First-principles data

With r2SCAN+U, we obtain for copper thorium oxide (Cu<sub>2</sub>ThO<sub>4</sub>) [No. 134] a shear modulus of elasticity of 70 GPa and a modulus of elasticity in tension of 187 GPa.
Calculations on Lu<sub>2</sub>Fe<sub>4</sub>GeSiC<sub>2</sub> [No. 38] (double counting: fixed, bands: pbesol, kelvin: 600) with PBEsol+DMFT at 600 K with a fixed double counting yield a magnetic-ion share of the DMFT DOS at the gap edge where that share is smaller (0 if gapless or if a wide band sets the gap) of 0.00 %.
With r2SCAN+rVV10, we obtain for niobium molybdenum manganese phosphide (NbMoMn<sub>3</sub>P<sub>5</sub>) [No. 187] a maximum atomic magnetic moment μ<sub>max</sub> of 2.74 μ_B and an energy of the lowest non-ferromagnetic order relative to the ferromagnetic state of -61 meV per magnetic atom.
With r²SCAN, we obtain for AlOsO4 [Cmmm] an enthalpy of formation of -2.0 eV per atom.
With r²SCAN, we obtain for Sr<sub>4</sub>ON<sub>2</sub> [No. 2] an enthalpy of formation of -1.3 eV per atom.
Calculations on FeIn<sub>2</sub>Se<sub>3</sub>S [No. 2] with r2SCAN+rVV10 yield a magnetic moment per atom of 0.0 μB/atom.
With r²SCAN, we obtain for TaRh3Ge3 [Pnma] an average volume per atom of 15 Å³/atom.
Calculations on copper scandium aluminum oxide (Cu<sub>2</sub>ScAlO<sub>4</sub>) [No. 143] with r²SCAN yield a calculated band gap E<sub>g</sub> of 0.0 eV.
Calculations on Ru<sub>2</sub>P<sub>2</sub>S [No. 12] with r2SCAN+rVV10 yield an enthalpy of formation of -0.5 eV per atom.
Calculations on a (21-1)-oriented surface of vanadium tungsten germanide (V<sub>8</sub>WGe) [No. 10] with r²SCAN yield an E<sub>vac</sub> − E<sub>F</sub> of 4.7 eV.
With r²SCAN, we obtain for SrFeAsO [No. 129] a magnetic moment per atom of 0.0 μB/atom.
Calculations on a (001)-oriented surface of intermetallic Cs<sub>2</sub>SrAu<sub>2</sub>Bi<sub>2</sub> [No. 141] with r2SCAN+rVV10 yield an E<sub>vac</sub> − E<sub>F</sub> of 2.6 eV.
With r²SCAN, we obtain for cesium tin iodide (CsSnI<sub>3</sub>) [No. 62] a magnetic moment per atom of 0.0 μB/atom.
With r2SCAN+U, we obtain for a (01-12)-oriented surface of nickel iron ruthenium oxide (Ni<sub>2</sub>FeRuO<sub>6</sub>) [No. 146] (remark: may be polar) a surface formation energy of 1.4 J m-2.
With r2SCAN+U, we obtain for copper ruthenium oxide (CuRuO<sub>3</sub>) [No. 166] (remark: the magnetic order is undecided) a magnetic moment per atom of 0.3 μB/atom.
With r²SCAN, we obtain for manganese lead arsenide (Mn<sub>11</sub>Pb<sub>2</sub>As<sub>6</sub>) [No. 99] an enthalpy of formation of -0.3 eV per atom.